Calculated properties

amorphous InGaZnO4, O atom (bonded to 2 Ga and 1 Zn; to 1 In, 1 Ga and 1 Zn without the defect; 3.66 Å from the defect) at an O vacancy holding two H (charge 0; as one H on metal and a hydroxyl; the missing O was bonded to 3 In; nearest metals In at 2.0 Å, In at 2.1 Å, In at 2.3 Å, Zn at 3.0 Å and Zn at 3.2 Å); r2SCAN (remark: such values missed their lab check; a learned potential made the glass; it may ionize in a larger cell; includes a lasting rearrangement of the glass); ¹⁷O quadrupole coupling C_Q (eQV_zz/h) 4.69 MHz; η_Q 0.26
Cl segregant at the Σ11 (332)[1-10] STGB in fcc Cu, solute coverage of one atom per 1.20 nm²; r2SCAN (remark: this method missed its lab check); segregation energy at the preferred site with respect to the substitutional position in bulk Cu (negative = exothermic) -0.96 eV